We ran DFT (r2SCAN) on a Zn atom (bonded to 3 O; to 4 O without the defect; 2.15 Å from the defect) at an O vacancy holding one H (charge -1; as H on metal; the missing O was bonded to 2 In and 1 Ga; nearest metals Zn at 1.5 Å, In at 1.9 Å, Zn at 2.1 Å, Zn at 2.6 Å and Ga at 3.0 Å) in a-InGaZnO4 (cooling rate 270 K/ps) (remark: not checked against measurements; a learned potential made the glass; metals trap two of the electrons, and in HSE06 such forms are almost never as stable as charge +1; includes a lasting rearrangement of the glass; without the cell's charged background, about 0.2 eV higher per unit of positive charge; with the core hole its sign may differ) and found that its Zn 1s BE shift (initial state only) vs. mean Zn BE of the defect-free film is 1.07 eV and its initial-state Zn 1s core-level binding energy shift relative to the same atom in the defect-free structure is 0.44 eV.